Calculated properties

When F-43m AlAs with [C_As] = 1.4×10²¹ cm⁻³ (6.25% of As sites) (neutral dopants on a regular lattice, r2SCAN cell of the dopant-free crystal, SOC off) is calculated with TASK on r²SCAN geometries (remark: not checked against measurements), the cell volume times rms matrix element of the dopant potential between valence states separated by 0.78 Å⁻¹ and lying 0.18 eV from the band edge is 63 eV Å³.
We ran TASK on r²SCAN geometries on F-43m AlSb with [Be_Al] = 1.1×10²¹ cm⁻³ (6.25% of Al sites) (ordered neutral dopants, r2SCAN+rVV10 lattice parameters of the pristine host, spin-orbit coupling neglected) (remark: not checked against measurements) and found that its cell volume times rms matrix element of the dopant potential between valence states separated by 0.72 Å⁻¹ and lying 0.22 eV from the band edge is 45 eV Å³.